Computed values

1. free-standing (101) slab of tetragonal (P42/nmc) HfO$_{2}$ with 5 cation layers, hkl for a 3.6 × 3.6 × 5.2 Å cell, surface substitution of 1 × (2 N for 3 O) per 45 Å² cell per side: r2SCAN+rVV10 (remark: not checked against measurements; it may have no barrier to the lower form; only metastable) cation layer 1–2 spacing change vs. bulk (layer 1 at surface, avg. of both sides) -2.6 %, cation layer 2–3 spacing change vs. bulk (layer 1 at surface, avg. of both sides) 1.4 %
2. freestanding ZrO$_{2}$ membrane with (010) faces and 7 cation layers, derived from the monoclinic P21/c polymorph, before adsorption: r2SCAN+rVV10 (remark: this method missed its lab check) cation layer 1–2 spacing change vs. bulk (layer 1 at surface, avg. of both sides) -8.0 %, cation layer 2–3 spacing change vs. bulk (layer 1 at surface, avg. of both sides) 1.5 %, cation layer 3–4 spacing change vs. bulk (layer 1 at surface, avg. of both sides) -0.4 %